First-principles data

Task: estimate the HSE06@PBE result for cubic perovskite cesium calcium fluoride (No. 221).
Answer: calculated bandgap 9.03 eV

Task: estimate the WC result for Mg2Sn3Ge3O8 (No. 6).
Answer: calculated bandgap 0.89 eV

Q: What does LDA give for a (10-10)-oriented surface of MgPdO2 (No. 166) (5.3 Å film)?
A: The calculated bandgap is 0.00 eV.

Task: estimate the LDA result for a (100)-oriented surface of SrNi2Ge2 (No. 139) (12.4 Å film).
Answer: calculated bandgap 0.00 eV
Measurements on bulk SrNi2Ge2 (ThCr2Si2 type, I4/mmm) find a band gap of 0 eV (a metal, no gap).

Q: What does SCAN give for a (110)-oriented surface of ZrPtSi (No. 216) (10.7 Å film) (remark: doubtful: the gap is so narrow that the bands may be crossed or inverted)?
A: The calculated bandgap is 0.12 eV.

Q: What does HSE06@PBE give for a (100)-oriented surface of tetragonal hafnium oxide (5.4 Å film)?
A: The calculated bandgap is 4.23 eV.
As measured, bulk HfO2 (monoclinic, P21/c) has a band gap of 5.7 eV.

Task: estimate the LDA result for a (110)-oriented surface of ordered Hf0.5Zr0.5O2 (No. 88) (3.5 Å film).
Answer: calculated bandgap 3.59 eV

Q: What does B3LYP give for ordered Sc0.5In0.5N (No. 166)?
A: The calculated bandgap is 2.54 eV.